Calculated properties

Within r²SCAN molecular dynamics, one impact of a neutral 35 eV Ar atom on clean Si(100) surface with the p(2×2) buckled-dimer reconstruction (incident along the normal, on a line that passes 1.79 Å from Si at the top and 0.84 Å from Si 1.4 Å below the top, slab at 0 K) (remark: not checked against measurements; one trajectory, not a mean) is found to have a kinetic energy retained by the reflected argon of 1.72 eV, a reflected Ar energy as a percentage of its incident energy of 4.9 %, a polar exit angle θ_f of scattered Ar, measured from the normal of 37 deg and an Ar scattering angle on reflection (0 = undeflected) of 143 deg.

the gas-phase reaction Rh(EtCp)(CO)2 → Rh(EtCp)(CO) + CO was studied in ωB97M-V//PBE0-D3(BJ) (remark: not checked against measurements; a ground state's spin is unsure), where its bond dissociation enthalpy, ΔH_298 equals 207.2 kJ/mol, its reaction Gibbs free energy at 298 K and 1 bar equals 160 kJ/mol, its reaction Gibbs free energy at 500 K and 1 bar equals 127 kJ/mol and its reaction Gibbs free energy at 700 K and 1 bar equals 95 kJ/mol.

a free-standing (001) film of 6 cation layers cut from monoclinic (P21/c) ZrO2 (with 1 H2O taken up on each face per 27 Å² cell) was studied in PBEsol on r²SCAN+rVV10 geometries (remark: not checked against measurements), where its relative energy (references: bulk monoclinic P21/c and free H2O, 0 K) equals 105.7 meV per cation.

the loss of H⁻ from BHBr2 on gas-phase electron attachment to leave neutral BBr2 was studied in PBE0-D3(BJ)//ωB97X-D3(BJ) (remark: not checked against measurements), where its thermochemical onset at 0 K equals 3.64 eV.

Li on Zn's site next to interstitial H in wurtzite ZnO in P63mc (charge 0, C3v symmetry) was studied in RPBE at r²SCAN's lattice, where its hydrogen–oxygen bond distance in the defect center equals 0.971 angstrom, its d(H···O) from the defect H to the closest acceptor it faces equals 2.508 angstrom and its mean separation of the defect's lithium atom from 3 neighbouring oxygen atoms equals 1.847 angstrom.

Within PBEsol + Landauer transport, Mo at the (11-24)[1-100] symmetric tilt grain boundary in hcp Ru (substituting for Ru, 1.55 solute atoms per nm²) (remark: the same calculation in r2SCAN missed its lab check on pure metals' clean boundaries; may not be converged) is found to have a solute-induced increase in specific grain boundary resistance of -0.005 fΩ m², a specific resistance (resistance × area) of 0.736 fΩ m², an average electron reflection coefficient of 56.3 % and an area-normalized Landauer conductance of 0.7656 ×10¹⁵ S/m².

Within DFT (r2SCAN), V(P)–V(In) in indium phosphide (InP) (energetically preferred configuration in each charge state) is found to have a relaxation volume of the defect with charge +1, electron chemical potential at the VBM of 3.2 Å3, a relaxation volume in charge state +1 with the Fermi level at the conduction band minimum of 16.9 Å3, a (dE_f/dε_∥)_min over orientations, (001) biaxial strain, tension positive, q = +1, E_F = E_VBM of -40 meV/%, a maximum dE_f/dε over defect orientations for biaxial tensile strain in the (001) plane, q = +1, E_F at the VBM of 1 meV/%, a strain sensitivity of the defect formation energy under [110] uniaxial tensile stress, signed minimum over orientations (q = +1, Fermi level at VBM) of -35 meV/% and a max. dE_f/dε over orientations (uniaxial stress ∥ [110], tensile ε > 0, q = +1, E_F = E_VBM) of 8 meV/%.

Within DFT (r2SCAN), an O atom (bonded to 2 In and 2 Zn; 3.27 Å from the defect) at an O vacancy holding one H (charge -1; as H on metal; the missing O was bonded to 3 In and 1 Zn; nearest metals Zn at 1.9 Å, In at 2.2 Å, In at 2.2 Å, In at 2.8 Å and Zn at 3.5 Å) in In-Ga-Zn oxide (amorphous, 2:1:1 metal atomic ratio) (remark: such values missed their lab check; a learned potential made the glass; it may ionize in a larger cell; metals trap two of the electrons, and in HSE06 such forms are almost never as stable as charge +1) is found to have an electric quadrupole coupling constant C_Q of the O-17 nucleus of -2.16 MHz and a quadrupole asymmetry parameter η of 0.56.

Within r²SCAN-D4//ωB97X-D3(BJ), gaseous WSCl⁺ (triplet, cation of: chlorosulfidotungsten) (remark: the singlet is spin-contaminated, so the true gap is probably about twice this) is found to have a S–T gap E_singlet − E_triplet (without ZPVE) of 0.25 eV.

gaseous InH2(NHMe) was studied in PBE0-D3(BJ), where its coordination bond length In-H, central atom to ligand equals 1.712 angstrom, its coordination bond length In-N, central atom to ligand equals 2.012 angstrom, its IAO atomic charge at the In center equals 0.69 e and its q(In) of the central atom from Bader analysis equals 1.23 e.

An H atom (neighbours Ga at 1.71 Å (which has 4 O), In at 2.03 Å (5 O), In at 2.40 Å (5 O); nearest O at 2.49 and 2.50 Å) at interstitial H (charge -1; as H on metal; nearest metals Ga at 1.7 Å, In at 2.0 Å, In at 2.4 Å, In at 3.2 Å and Ga at 3.4 Å) in InGaZnO4 in a low-density amorphous state at 4.75 g/cm³ was studied in LAK on r²SCAN geometries (remark: such values missed their lab check, which had only other elements; a learned potential made the glass; usually not the lowest form at this charge), where its ²H quadrupole coupling constant C_Q equals 0.046 MHz and its quadrupole asymmetry parameter η equals 0.66.

A Zn atom (neighbours O at 1.86, 1.90 and 1.95 Å; nearest metal Zn at 2.68 Å; 2.42 Å from the defect) at an O vacancy (charge +1; the missing O was bonded to 1 In and 3 Zn; nearest metals Zn at 2.0 Å, In at 2.0 Å, Zn at 2.3 Å, Zn at 2.4 Å and Zn at 3.6 Å) in In-Zn-O in the amorphous phase (In:Zn at. ratio 1:5) was studied in LAK on r²SCAN geometries (remark: not checked against measurements; a learned potential made the glass; the isotropic part lacks core polarization; this form is never the stable one in HSE06), where its zinc-67 isotropic hyperfine constant equals 1.4 MHz, its ⁶⁷Zn hyperfine coupling A_xx (smallest-magnitude principal value) equals -0.3 MHz, its intermediate-magnitude principal value of the ⁶⁷Zn hyperfine tensor equals -2.5 MHz and its ⁶⁷Zn HFC tensor principal value of greatest magnitude equals 6.9 MHz.

Within rev-vdW-DF2, imidazole adsorbed on W(110), with half a layer of O in threefold hollows (2×1) (coverage 0.88 × 10¹⁴ cm⁻², molecular state) (remark: not checked against measurements; at best metastable, as a reacted form is lower in r2SCAN+rVV10) is found to have an adsorption energy E_ads (negative = exothermic) of -1.30 eV.

Within HSE06 on r²SCAN geometries, an O atom (bonded to 2 In and 2 Zn; 2.94 Å from the defect) at an O vacancy (charge 0; the missing O was bonded to 2 In and 3 Zn; nearest metals Zn at 1.7 Å, In at 2.0 Å, Zn at 2.2 Å, Zn at 2.6 Å and In at 2.6 Å) in In-Zn-O in the amorphous phase (In:Zn at. ratio 1:1) (remark: such values missed their lab check; a learned potential made the glass) is found to have an electric quadrupole coupling constant C_Q of the O-17 nucleus of -4.09 MHz.

A Cl atom (bonded to B; accepting an H bond from O; one of 2 alike) of intact adsorbed BCl3 on α-cristobalite SiO2(101) slab with single (Q3) silanols at a coverage of 4.9 nm⁻² (0.61 nm⁻² coverage) was studied in HSE06 ΔSCF on r²SCAN+rVV10 geometries (remark: its lab check passed, but had no case like this), where its E_B(Cl 2p3/2) (adsorbate-free surface E_vac = 0, calibrated to one experimental line) equals 205.02 eV.

The mean line of the regular Zn atoms inside the ZnO in a stack of amorphous Al2O3 on ZnO(11-20) was studied in HSE06 ΔSCF (remark: one small model of the interface), where its Zn 2p3/2 binding energy relative to the ZnO VBM, calibrated to one measured peak equals 1019.08 eV.

Within r²SCAN + spin-orbit coupling, ZrNiAl-type YPdAl (crystal structure from r2SCAN) is found to have a mean Fermi velocity v_F of 4.81 ×10⁵ m/s.

Within r²SCAN+rVV10//rev-vdW-DF2, dissociation of adsorbed O2 into 2 adsorbed O atoms on Al/Sc-terminated Al3Sc(111) (remark: not checked against measurements) is found to have an energy change of the surface reaction, each species adsorbed on its own of -5.88 eV.

Within ωB97M-V//ωB97X-D3(BJ), the gas-phase dissociation MoOCl(NMe2)⁺ → MoCl(NMe2) + O⁺ (remark: not checked against measurements) is found to have a D(0 K) of 12.74 eV.

One He atom in hydrogen-free silicon oxycarbide glass with 9 atomic percent carbon (simulated as Si42C10O64) (in the ring of 6 Si, 1 C and 5 O forming one cell's limiting constriction, whose centre lies 1.78 Å from the nearest atom of the undistorted network, shortest contact 2.16 Å for He···O) was studied in transition-state theory on r²SCAN+rVV10 (remark: not checked against measurements; the glass is a bond-switching model; uncertain by an order of magnitude or more; a real film may be far more permeable), where its log10 P at 25 °C for that cell (dilute-gas permeability P in mol/(m·s·Pa)) equals -25.4, its log10 P at 200 °C for that cell (dilute-gas permeability P in mol/(m·s·Pa)) equals -21.0, its log10 P at 400 °C for that cell (dilute-gas permeability P in mol/(m·s·Pa)) equals -18.7 and its log10 P at 900 °C for that cell (dilute-gas permeability P in mol/(m·s·Pa)) equals -16.4.

Within B3LYP-D4/C-PCM, the fourth transition state in the aqueous cleavage of the Si-Si bond of SiF-Si at a corner of a ten-atom cage cut from silicon and capped with H, as on a (111) face (a cluster model of silicon) by F⁻ (3 further explicit waters, etchant at 1 mol/L, associative path; at this point: H transfer) is found to have a d(Si–Si) for the bond to the leaving group of 4.224 angstrom and an unsigned wavenumber of the imaginary mode of 868 cm^-1.

A Re(Ga) center in gallium nitride (GaN) (N↑ − N↓ equivalent to 1 μB at q = +1 and 0 μB at q = 0) was studied in hybrid DFT (HSE06), where its ΔQ in the one-dimensional configuration coordinate diagram (+1/0) equals 1.65 amu^½ Å and its maximum atomic displacement between charge states +1 and 0 equals 0.09 angstrom.

Within CCSD(T)//ωB97X-D3(BJ), H⁺ fragment ion production via e⁻ + TaH2F → TaHF + H⁺ + 2e⁻ in the gas phase (remark: not checked against measurements; a ground state's spin is unsure) is found to have a thermochemical onset at 0 K of 16.90 eV.

Within HSE06 on r²SCAN+rVV10 geometries, vacancy-compensated Mn-doped Pca2₁ ZrO2, Mn on 3.12% of cation sites and vacancies on 1.56% of O sites (zero stress, one Zr31MnO63 SQS supercell, coherent switching path through the t-phase) is found to have a theoretical band gap (at the transition state) of 3.9 eV.

Mo(110) under 3% of biaxial compression was studied in r²SCAN+rVV10, where its work function Φ equals 4.9 eV.

Within DFT (r2SCAN), the Al adatom on the Al-terminated (100) surface of CsCl-type OsAl (most stable bulk-truncated termination) (remark: not checked against measurements; uses lower magnetic states in which it wasn't relaxed) is found to have an effective formation energy (stoichiometric bulk reference, 300 °C) of 1.60 eV.

gaseous Rh(NH3) (name: amminerhodium) was studied in ωB97X-D3(BJ), where its zero-point energy equals 1.033 eV, its harmonic wavenumber of the lowest-frequency vibration equals 368 cm^-1 and its max. harmonic vib. freq. equals 3609 cm^-1.

Within PBE0-D3(BJ)//ωB97X-D3(BJ), the gas-phase ion-pair formation e⁻ + CH2Ph → C7H6⁺ (SMILES [CH]c1ccccc1) + H⁻ + e⁻ (parent molecule: benzyl radical) (remark: not checked against measurements) is found to have a thermochemical onset at 0 K of 11.47 eV.

The reaction InCl3(en)* + 3 H* (on O) → In vacancy holding 3 H + InCl3(en)(g) (en = ethylenediamine) at a top In atom (originally bonded to 5 O) on clean (111) surface of bixbyite In2O3 (lateral cell area of 1.78 nm²) was studied in r²SCAN+rVV10 (remark: not checked against measurements; a state may be metastable; the last uptake includes an O atom's return to its site), where its E_des of the etch product equals 3.69 eV.

HfCl4 adsorbed on a full inhibitor layer of aniline (bound by aniline → C6H6N* + ½ H2; 2.0 per nm²) on clean Co(0001) surface (lateral cell area: 1.47 nm²) was studied in transition-state theory on rev-vdW-DF2//r²SCAN+rVV10 (remark: not checked against measurements; the inhibitors move aside, over an unknown barrier; with estimated vibrations), where its Arrhenius activation energy for molecular desorption (250 °C) equals 1.73 eV, its base-10 logarithm of the rate constant for desorption of the intact molecule in s⁻¹ at 150 °C equals -3.1, its base-10 logarithm of the rate constant for desorption of the intact molecule in s⁻¹ at 250 °C equals 0.9 and its base-10 logarithm of the rate constant for desorption of the intact molecule in s⁻¹ at 350 °C equals 3.5.

Zr(O)H⁻ formation by electron attachment to gas-phase Zr(O)H2 with loss of a neutral hydrogen atom was studied in ωB97M-V//ωB97X-D3(BJ) (remark: not checked against measurements), where its thermochemical onset at 0 K equals 1.86 eV.

A Ti(Al) center in YAG (YAG) in Ia-3d (Wyckoff 16a site with 6 O neighbours, mean distance 1.92 Å, chemical potentials set to the elemental phases) was studied in hybrid DFT (HSE06) (remark: a hybrid suits this metal reservoir poorly; not checked against measurements), where its formation energy for E_F in the middle of the band gap equals -0.77 eV, its lowest-formation-energy charge state at midgap equals 1 e, its formation energy at the VBM for charge state +1 equals -3.92 eV, its formation energy at the VBM for charge state 0 equals 0.25 eV and its formation energy at the VBM for charge state -1 equals 6.38 eV.